DFT results

- inverse spinel nickel gallate (Imma): r²SCAN+U shifted to the HSE06 gap refractive index in the long-wavelength limit 1.94, ε∞ 3.74, real part of the complex refractive index at 589 nm 1.97, birefringence Δn at long wavelengths 0.013, refractive-index anisotropy at 589 nm 0.014, Abbe number Vd 37